{"formula": "zinc-blende SiC", "case": "Zn dopant on a Si site, total spin moment of 1 μB in the -1 charge state and 0 μB in the -2 charge state", "xc": "r²SCAN", "remark": "such barriers missed their lab check, and real ones can be far lower", "classical barrier to electron trapping by the defect in charge state -1, from configuration-coordinate curves [eV]": 0.08}